Calculated properties

According to r2SCAN+D3(BJ), WReS4 (P21/m) has an energy of formation of -0.71 eV/atom.
At the SevenNet-0 (machine-learned potential) level, HfSnO4 (I41/a, no. 88) shows an energy of formation of -2.56 eV/atom.
According to DFT-PBEsol, Ba3Ti2SnO9 (Cmmm) (+1.5% biaxial strain in the (010) plane) has a volume of 13.4 Å³/atom.
At the HSE06@PBE level, WMoO6 (Amm2, no. 38) (under 4.5 GPa pressure) shows a computed smallest direct gap of 2.944 eV.
According to DFT (LDA), TiNbVN3 (Imm2, no. 44) (+4.5% biaxial (100) strain at constant perpendicular cell length) has a mean distance to the nearest neighbour of 2.111 Å, a shortest distance from Ti to its first shell of neighbours of 2.066 Å and a longest distance from Ti to its first shell of neighbours of 2.201 Å.
According to HSEsol, Hf3S4Se2 (P-3m1, no. 164) ([0001], [1-100] shear strain component = +0.75%) has a computed smallest direct gap of 1.678 eV.
At the r2SCAN+D3(BJ)-ATM level, trigonal Te ((0001) biaxial strain, ε = +2.4%) shows a computed band gap of 0.62 eV. Experimentally, unstrained Te (P3121) has a band gap of 0.33 eV.
At the DFT-r2SCAN level, PdMn (P4/mmm, no. 123) (remark: not the ground state) shows a computed band gap of 0.00 eV.